First-principles data

bare Ni(111), ordered monolayer of the alkyne C20H38 (R-C≡CH → RCC* + ½ H2, R = octadecyl) by rev-vdW-DF2 (remark: not checked against measurements; a small difference, which magnifies errors) → grafting energy per additional molecule between grafting densities of 3.85 and 4.81 nm⁻² (negative = favourable) -2.9 eV, grafting energy per additional molecule between grafting densities of 4.81 and 5.50 nm⁻² (negative = favourable) -3.4 eV
cleavage of Hf-O in Hf(OH)3-OZr(OH)3 (cluster model for doped/mixed HfO2) by H3PO4, in water, 3 further explicit waters, etchant at 1 mol/L, a path on which the metal first binds the new group by LC-ωPBE-D3(BJ)/SMD//B3LYP-D4 (remark: this method missed its lab check; in ωB97M-V/SMD it lies below a neighboring minimum, so is no barrier from that side; a structure keeps a stray imaginary mode; includes the metal's uptake of water; the metal may hold too few waters; forms with a further bridge, which can be much lower, were left out) → G_rel of the 2nd TS (H transfer, 25 °C, reference: reactants at infinite separation) -115.4 kJ mol⁻¹